complex of added fluorine and a trivalent silicon center (back-bonded to three C) near the interface in SiO2-covered 4H-SiC(1-100), 0.4 Å from interface 2, 4H-SiC side / HSE06 hybrid DFT (remark: one site in one model; the site was built around H, so may be tight; a lower structure may be missing; not checked against measurements) / Eb(F) (free-atom reference, EF = EV of 4H-SiC, positive if bound) 3.77 eV / energy cost of removing the bound F as a free atom with EF at mid-gap of 4H-SiC 5.34 eV / energy gain on capture of a neutral F atom from vacuum (Fermi level at the 4H-SiC conduction-band minimum, positive if exothermic) 5.91 eV